Task: estimate the rev-vdW-DF2 result for the reaction Cu(CH3CH(CH3)NC(CH3)NC(CH3)CH3)* → Cu* + CH3CH(CH3)NC(CH3)NC(CH3)CH3* on Al/Cu-terminated θ-CuAl2(101).
Answer: d(Cu–N) at the transition state for the bond being cleaved 2.61 angstrom, ν‡ (magnitude of the imaginary frequency, fixed slab) 27 cm^-1, net charge on the adsorbate at the saddle point (Bader partitioning) -2.17 e and ZPE difference between transition state and initial state -0.02 eV

Q: What does binary-encounter-Bethe (BEB) theory on G0W0 levels//ωB97X-D3(BJ) give for gaseous MnCp(CO)2(PH3) (name: dicarbonyl(cyclopentadienyl)(phosphine)manganese) (remark: not checked against measurements)?
A: The electron-impact ionization rate constant (Maxwellian EEDF, Te = 2 eV) is 1.2e-15 m³/s, the electron-impact ionization rate constant (Maxwellian EEDF, Te = 3 eV) is 7.1e-15 m³/s, the electron-impact ionization rate constant (Maxwellian EEDF, Te = 5 eV) is 3.9e-14 m³/s and the electron-impact ionization rate constant (Maxwellian EEDF, Te = 10 eV) is 1.9e-13 m³/s.

Q: What does r2SCAN on HSE06 geometries give for ruthenium incorporated on the silicon sublattice in 4H-SiC in #186 (4H polytype, charge -1, spin 1/2, on the hexagonal site of Si, about Cs symmetry, nucleus: Si with 4 C at 1.85 to 1.90 Å, 3.09 Å from the atom with the most spin, mean of 2 alike) (remark: the isotropic part lacks core polarization)?
A: The Si-29 contact hyperfine constant is -19.0 MHz and the anisotropic part b of the silicon-29 hyperfine interaction (where A∥ = a + 2b) is -1.42 MHz.

Q: What does r2SCAN with semicore states give for an O atom (bonded to 2 Ga and 2 Zn at 1.88 to 2.11 Å) in amorphous gallium zinc oxide with an atomic Ga:Zn ratio of 1:1 (defect-free, melt-quenched sample 3) (remark: such values missed their lab check; a learned potential made the glass; the sign means little, as η is near 1)?
A: The C_Q(¹⁷O) is -2.39 MHz.